DFT results

At the PBE level, CdSiN2 (P3m1) (at 10 GPa) shows a volume per atom of 11.6 Å^3/atom. At the PET-OMat-S (machine-learned potential) level, Ag2Cu3NiSn2 (Pm) shows a volume per atom of 15.8 Å^3/atom. According to PBEsol, MgCdZrGeO6 (R3) has a volume per atom of 11.2 Å^3/atom. According to PET-MAD-S 1.6 (machine-learned potential), ordered W0.8Mo0.2N (Cm) has a volume per atom of 10.1 Å^3/atom.